Calculated properties

At the PBEsol+D3(BJ) level, SrP6 (strontium phosphide) (space group #70) shows a lowest optical phonon at the zone centre (negative if imaginary) of -52.73 cm⁻¹.
According to PBEsol+SOC, Rh2CoGe (rhodium cobalt germanide) (space group #139) has a density of states within about 0.2 eV of the Fermi level of 1.012 states/eV per atom, a largest spin moment on one atom of 1.600 μB and a largest orbital moment on one atom, in size of 0.112 μB.
According to HSE06+D3(BJ), C4H6I2N2Zn (space group Cmcm) (at 8 GPa) has a calculated smallest direct gap of 4.072 eV.
According to r2SCAN+rVV10, CrAsS4 (space group #12) (started as C2/m (form 1)) has a largest spin moment on one atom of 2.820 μB.
According to GLLB-SC, GeSi5 (space group #164) has an electron effective mass of 0.28 electron masses.
At the DFT (PBEsol) level, In2NBi (space group #156) (remark: doubtful: it relaxed to a cell whose proportions differ from the given one's by over 8%) shows a volume of 22.8 Å³ per atom.
According to optB88-vdW, K2VBr6 (space group Fm-3m) (spins ferromagnetic) has a magnetic moment of 0.11 μB per atom.
At the SevenNet-0 (machine-learned potential) level, the Ta-Ru-Co-Pt compound TaRuCoPt (space group #47) (remark: without LO-TO splitting) shows a highest zone-center phonon of 193 cm⁻¹.
According to DFT (PBEsol), GdCoGe3 (space group Cmmm) (remark: without LO-TO splitting) has a highest zone-center phonon of 313 cm⁻¹.
At the SevenNet-l3i5 (machine-learned potential) level, In2Se (indium(I) selenide) (space group #194) (at 4 GPa) shows a volume of 25.5 Å³ per atom.
According to ωB97X, YAlCO (space group P63mc) has an onset of strong absorption (10 per μm) of 8.086 eV, a reflectance at 589 nm of 11.77 %, a refractive index at 589 nm of 2.045, an extinction coefficient at 589 nm of 0.000, a refractive index at 193 nm of 2.368 and an extinction coefficient at 193 nm of 0.000.
According to DFT (r2SCAN), the Au-Ag-Pd-In compound AuAgPd2In2 (space group #156) (+3% biaxial strain in the (0001) plane, other dimensions held) has a density of states within about 0.2 eV of the Fermi level of 0.379 states/eV per atom and a mean in-plane stress, positive in tension of 7.677 GPa.